Computed values

rhombohedral Mo$_2$CoNiSi$_2$ [R$\bar{3}$m, no. 166] by PBEsol => mass density 7.110 g/cm³, mean nearest-neighbour (NN) spacing 2.366 angstrom, average distance from the Mo site to its 10 nearest neighbors 2.677 angstrom
Cu2O [Pn-3m], -1.5% uniaxial strain along [111] by PBEsol => strain-induced change in total energy 0.170 meV atom⁻¹, σ (uniaxial, tension positive) -0.218 GPa